Calculated properties

crystal  space group  case  theory  electron affinity χ [eV]
InSiO3  P-31m  (11-20) surface, 7.1 Å film  DFT (PBEsol)  4.82